When a neutral vacant Cu site (VCu) in intermetallic Cu3In7 (space group Im-3m) (supercell size: 40 atoms, chemical potential limit: Cu-rich) is calculated with PET-OMat-S (machine-learned potential), the defect formation energy is 0.10 eV. When a neutral vacant Sr site (VSr) (next to 3 Ca and 9 Sr) in intermetallic Sr3Ca5 (space group R-3m) (supercell size: 32 atoms, chemical potential limit: Ca-rich) is calculated with DFT (PBEsol), the defect formation energy is 1.09 eV. We ran DFT (PBEsol) on a neutral vacant Hf site (VHf) in Hf2TiGe2 (hafnium titanium germanide) (space group P4/mbm) (pure-element reservoirs, 30-atom supercell) and found that its defect formation energy is 3.32 eV. We ran r²SCAN+SOC on a neutral vacant B site (VB) (site 1 of 3) in Ti3WMo2B4 (titanium tungsten molybdenum boride) (space group Amm2) (pure-element reservoirs, 30-atom supercell) and found that its defect formation energy is 2.93 eV. We ran DFT (PBEsol) on a neutral Ge-on-As antisite (GeAs) (8-fold site) in Hf2GeAs3 (space group P-4m2) (pure-element reservoirs, 24-atom supercell) and found that its defect formation energy is 0.26 eV. When a neutral Si vacancy (next to 3 Mo, 5 Si, 1 Ta and 1 W) in Ta2W2MoSi10 (space group Fmm2) (45-atom cell, from the pure elements) is calculated with hybrid DFT (HSE06) (remark: doubtful: it includes the strain energy of another functional's geometry), the defect formation energy is 3.05 eV. We ran DFT (PBEsol) on a neutral In interstitial (In(i)) in Ga4In2N5As (space group P3) (pure-element reservoirs, 36-atom supercell) and found that its defect formation energy is 7.10 eV. We ran SevenNet-l3i5 (machine-learned potential) on a neutral interstitial O atom (O(i)) in Ti3SiN2 (space group P6_3/mmc) (pure-element reservoirs, 48-atom supercell) and found that its defect formation energy is -1.32 eV. We ran vdW-DF2 on a neutral interstitial H atom (H(i)) in intermetallic TaMo15 (space group Pm-3m) (supercell size: 32 atoms, chemical potential limit: Ta-rich) (remark: doubtful: it includes the strain energy of another functional's geometry) and found that its defect formation energy is 1.15 eV. When a neutral interstitial Ar atom (Ar(i)) in intermetallic Au7Ag2 (space group P-31m) (supercell size: 27 atoms, chemical potential limit: Au-rich) is calculated with hybrid DFT (HSE06) (remark: doubtful: it includes the strain energy of another functional's geometry), the defect formation energy is 8.77 eV. We ran DFT (PBEsol) on a neutral Fe-on-Hf antisite (FeHf) (next to 12 Fe, 3 Hf and 1 Zr) in intermetallic Hf2ZrTaFe8 (space group P3m1) (pure-element reservoirs, 36-atom supercell) and found that its defect formation energy is 1.21 eV. We ran DFT (r2SCAN) on a neutral vacant Sb site (VSb) (site 2 of 2) in In7P2As2Sb3 (space group I-4m2) (pure-element reservoirs, 28-atom supercell) and found that its defect formation energy is 2.47 eV. We ran rev-vdW-DF2 on a neutral Ta-on-Ti antisite in Ti2TaMoS8 (space group Imm2) (24-atom cell, from the pure elements) (remark: doubtful: it includes the strain energy of another functional's geometry) and found that its defect formation energy is 0.41 eV. We ran DFT (r2SCAN) on a neutral vacant S site (VS) (4-fold site) in MgTa2S4 (magnesium tantalum sulfide) (space group Imm2) (pure-element reservoirs, 35-atom supercell) and found that its defect formation energy is 3.79 eV. We ran MACE-MPA-0+D3(BJ) (machine-learned potential) on a neutral K interstitial (K(i)) in KAgRuF6 (potassium silver ruthenium fluoride) (space group P312) (pure-element reservoirs, 27-atom supercell) and found that its defect formation energy is -3.35 eV. When a neutral In-on-Pd antisite (InPd) in intermetallic Sc4Pd2CuIn (space group R-3m) (pure-element reservoirs, 32-atom supercell) is calculated with DFT (r2SCAN), the defect formation energy is 0.86 eV. We ran DFT (PBEsol) on a neutral vacant Ru site (VRu) in BaRuRhP2 (barium ruthenium rhodium phosphide) (space group I-4m2) (pure-element reservoirs, 25-atom supercell) and found that its defect formation energy is 2.09 eV. When a neutral Ti-on-Mo antisite (TiMo) (site 2 of 3) in TiMo3Te8 (titanium molybdenum telluride) (space group Pmm2) (pure-element reservoirs, 24-atom supercell) is calculated with r²SCAN+rVV10, the defect formation energy is -0.64 eV. When a neutral Ir interstitial in fcc Ir (space group Fm-3m) (27-atom cell, from the pure elements) is calculated with BLYP (remark: doubtful: it includes the strain energy of another functional's geometry), the defect formation energy is 13.63 eV. We ran hybrid DFT (HSE06) on a neutral vacant Y site (VY) (next to 3 Ca, 12 Mg and 1 Y) in intermetallic CaMg8Y3 (space group P3m1) (pure-element reservoirs, 36-atom supercell) (remark: doubtful: it includes the strain energy of another functional's geometry) and found that its defect formation energy is 1.56 eV. When a neutral vacant As site (VAs) (site 2 of 3) in Sr2Cu3NiAs4 (strontium copper nickel arsenide) (space group P-4m2) (pure-element reservoirs, 30-atom supercell) is calculated with SevenNet-0 (machine-learned potential), the defect formation energy is 0.48 eV. We ran DFT (LDA) on a neutral vacant Ni site (Va(Ni)) in intermetallic V2FeNiSn2 (space group I-42d) (pure-element reservoirs, 24-atom supercell) (remark: doubtful: it includes the strain energy of another functional's geometry) and found that its defect formation energy is 2.03 eV. We ran DFT (r2SCAN) on a neutral N interstitial (N(i)) in Y8NSe3S3 (space group R-3m) (pure-element reservoirs, 30-atom supercell) and found that its defect formation energy is -1.61 eV. When a neutral B interstitial (B(i)) in La2Pd6B (lanthanum palladium boride) (space group P-3m1) (pure-element reservoirs, 27-atom supercell) is calculated with vdW-DF-cx (remark: doubtful: it includes the strain energy of another functional's geometry), the defect formation energy is 1.01 eV.